At the r²SCAN level, an H atom (neighbours In at 1.78 Å (which has 4 O), In at 2.00 Å (5 O); nearest O at 2.55 and 2.58 Å) at an O vacancy holding one H (charge -1; as H on metal; the missing O was bonded to 3 In; nearest metals In at 1.9 Å, In at 2.0 Å, In at 2.7 Å, Zn at 3.0 Å and Zn at 3.1 Å) in amorphous In-Zn oxide (In:Zn = 2:1) (remark: such values missed their lab check, which had only other elements; a learned potential made the glass; it may ionize in a larger cell; metals trap two of the electrons, and in HSE06 such forms are almost never as stable as charge +1) shows a ²H quadrupole coupling constant C_Q of 0.061 MHz and a quadrupole asymmetry parameter η of 0.27.